First-principles data

We ran LDA+SOC on a 2D sheet of ordered AlSe0.5S0.5 and found that its CBM depth below vacuum is 4.2 eV.
We ran DD-RSH-CAM on orthorhombic AgCNS (No. 58) and found that its calculated minimum vertical band gap is 4.761 eV.